| Formula | Space group | Case | Theory | Calculated E_g (direct) [eV] |
|---|---|---|---|---|
| Cd1 S2 Zn1 (11-20) | P3m1 | 7.9 Å thick | PBE+D3(BJ) | 2.203 |